Simulation summary

A (100)-oriented surface of monoclinic InSe2 in P21/c, #14 was studied in r²SCAN+rVV10, where its ionization potential (IP) equals 5.99 eV.
Within HSE, tetragonal Ga4GeBi2Te in I-42m, #121 is found to have a calculated E_gap of 0.00 eV.
The (0001) surface of MgZr3Co8 in R3m was studied in r²SCAN, where its E_surf equals 2.12 J/m2.
Within r²SCAN+rVV10, cubic Bi4Au3La3 in I-43d, #220 is found to have a ρ_calc of 11.10 g cm⁻³, a formation energy ΔEcp relative to the most competing phases of -78 meV/atom and an E_coh of 4.38 eV/atom.
orthorhombic AuK3Ge4 in Pmmn, #59 was studied in Meep, on r²SCAN with the gap of HSE06, where its flat-lens zone efficiency η under 532 nm illumination equals 10.6 %.
Within r²SCAN, monoclinic GaPd2Dy2 in C2/c, #15 is found to have a heat of formation of -0.93 eV/atom.
orthorhombic CuBaCl3 in Cmcm, #63 (temperature: 300) was studied in Boltzmann equation in r²SCAN+rVV10, where its mean relative phonon linewidth at room temperature (BTE, r2SCAN) equals 9.40 %.
TiCrMn in Amm2 was studied in r²SCAN, where its ρ_calc equals 6.27 g cm⁻³, its formation energy ΔEcp relative to the most competing phases equals 72 meV/atom, its E_coh equals 3.81 eV/atom and its electronic density of states at the Fermi level N(EF) equals 0.71 per eV per atom.
Within r²SCAN+rVV10, orthorhombic In3AsSe2S in Pmn21, #31 is found to have a ρ_calc of 5.09 g cm⁻³, a formation energy ΔEcp relative to the most competing phases of 36 meV/atom and an E_coh of 3.35 eV/atom.
Within HSE06 with spin-orbit coupling, tetragonal Cd2GeS4 in I-4, #82 is found to have an Eg,dir − Eg (HSE06+SOC) of 0.00 eV and a decrease in the HSE06 bandgap on including SOC of 0.03 eV.
orthorhombic La2Ba2Se5 in Cmce, #64 was studied in r²SCAN, where its optical dielectric constant calculated with r2SCAN equals 6.48.
Within r²SCAN, orthorhombic ZrCuTlSe3 in Cmcm, #63 is found to have a bulk elastic modulus of 41 GPa.
Within r²SCAN+rVV10, orthorhombic ordered Cs0.6Na0.4I in Immm, #71 is found to have a heat of formation of -1.65 eV/atom.
tetragonal MgSc2Si2 in P4/mbm, #127 was studied in r²SCAN, where its ρ_calc equals 3.04 g cm⁻³, its formation energy ΔEcp relative to the most competing phases equals -11 meV/atom, its E_coh equals 4.53 eV/atom and its electronic density of states at the Fermi level N(EF) equals 0.31 per eV per atom.
monoclinic Bi2Ca2O2Se3 in C2/m, #12 was studied in rev-vdW-DF2, where its heat of formation equals -1.58 eV/atom.
Within r²SCAN+rVV10, rhombohedral InGeTe3 in R-3, #148 is found to have a calculated smallest direct gap of 0.98 eV.
Within Boltzmann equation in r²SCAN+U, triclinic Ni5Na4O10 in P-1, #2 is found to have a relative coherence contribution to the lattice thermal conductivity at room temperature (r2SCAN+U) of 6.03 % and a mean phonon Γ/ω (r2SCAN+U, 300 K) of 1.3 %.
Within Boltzmann equation in PBEsol, orthorhombic BaTeS3 in Pnma, #62 (temperature: 300) is found to have a directionally averaged lattice thermal conductivity κl at room temperature from the phonon BTE with PBEsol force constants of 0.62 W/(m·K), a lattice thermal conductivity along the least conductive direction at room temperature (BTE, PBEsol) of 0.55 W/(m·K), a lattice thermal conductivity anisotropy κ_max/κ_min at room temperature (PBEsol, BTE) of 1.37, a PBEsol-BTE average phonon linewidth normalized by frequency at room temperature of 7.98 % and a κC/(κP + κC) at room temperature (PBEsol phonon BTE) of 28.40 %.
As measured, La2O2S (P-3m1) has a thermal conductivity of 0.05 W/(cm K) (hexagonal, single crystal). Within Boltzmann equation in the hybrid HSE06, hexagonal La2O2S in P-3m1, #164 (temperature: 300) is found to have an orientationally averaged κph at room temperature from the BTE with HSE06 force constants of 10.17 W/(m·K), a lattice thermal conductivity along the least conductive direction at room temperature (BTE, HSE06) of 7.94 W/(m·K), a max/min LTC anisotropy at room temperature (DFT-HSE06 + BTE) of 1.42, a mean frequency-normalised phonon linewidth at room temperature from HSE06 Boltzmann transport of 1.76 % and a coherence fraction κC/κL at room temperature (HSE06, BTE) of 1.34 %.
A (01-1)-oriented surface of triclinic ordered AgCd0.5Zn1.5GaSe4 in P1, #1 was studied in r²SCAN, where its E_surf equals 0.29 J/m2.
Within r²SCAN+U, trigonal CrHoTeO6 in P-31c, #163 (remark: without scattering by spins) is found to have an a-axis lattice thermal conductivity κ_lat at room temperature (r2SCAN+U, phonon BTE) of 12.78 W/(m·K), a lattice thermal conductivity along the b axis at room temperature (BTE, r2SCAN+U) of 12.78 W/(m·K), a c-axis lattice thermal conductivity at room temperature from the Boltzmann transport equation with r2SCAN+U of 10.71 W/(m·K), a largest eigenvalue of κ_lat (r2SCAN+U, phonon BTE, T = 300 K) of 12.78 W/(m·K) and an average lattice thermal conductivity of the isotopically pure crystal at room temperature (BTE, r2SCAN+U) of 12.19 W/(m·K).
Within r²SCAN, tetragonal Al3Zr5 in I4/mcm, #140 is found to have a TD-DFT optical penetration depth δp at λ = 30.4 nm of 9.5 nm, a TD-DFT optical penetration depth δp at λ = 58.4 nm of 92.6 nm, a reflectivity at 30.4 nm (TDDFT) of 2.74 % and a reflectivity at 58.4 nm (TDDFT) of 1.8 %.
Within r²SCAN+U, Fe4Ti2O9 in P1 is found to have a ρ_calc of 4.90 g cm⁻³ and a formation energy ΔEcp relative to the most competing phases of 7 meV/atom.
Within r²SCAN, monoclinic MgCu2SiTe3S in Cm, #8 is found to have a cell volume per atom of 25.2 Å3/atom.